Q: What does ωB97M-V//PBE0-D3(BJ) give for the gas-phase reaction Al(CH3CH(CH2)CH3)2Cp → AlH(CH3CH(CH2)CH3)Cp + CH3C(CH2)CH3 (remark: this method missed its lab check)?
A: The heat of reaction, ΔH, at 298 K is 105.3 kJ/mol.

Q: What does ωB97M-V/SMD//B3LYP-D4 give for the aqueous-phase reaction SiH2(OH)-Si(GeH3)3 + F⁻ (Si–Si cleavage, SiGe cluster model) (3 extra explicit H2O, [etchant] = 1 M, associative pathway) (remark: this method missed its lab check; in ωB97M-V/SMD it lies below a neighboring minimum, so is no barrier from that side)?
A: The free energy of the Si–Si cleavage transition state TS2 at 25 °C relative to the reactants at infinite separation is 26.5 kJ/mol.

Q: What does rev-vdW-DF2//r2SCAN+rVV10 give for the removal of one surface atom as GeF4(g) on initially bare Si0.5Ge0.5(100), with buckled dimers (p(2×2)), after adsorbing 4.9 F per nm² (periodic surface cell, 1.23 nm² in area) (remark: not checked against measurements; a rebuilt layer, which a real surface needn't reach; an upper bound; one random arrangement of the alloy)?
A: The E_removal (easiest site found, any ligands from the surface) is 7.54 eV.

Task: estimate the r2SCAN-D4//PBE0-D3(BJ) result for the gas-phase reaction Sn(OEt)4 → Sn(OH)(OEt)3 + C2H4 (remark: not checked against measurements).
Answer: HTS − H_reactants at 298 K, single step 233.3 kJ/mol